First-principles data

Q: What does HSE06 give for an Au(Ga) center in beta-Ga2O3 (C2/m) (Ga site with 6 O ligands, mean bond length 2.00 Å, net spin moment 0 μB when the charge is +2 and 1 μB when it is +1)?
A: The mass-weighted displacement ΔQ between the charge states (+2/+1) is 2.15 amu^½ Å and the largest displacement of an atom between the charge states (+2/+1) is 0.24 Å.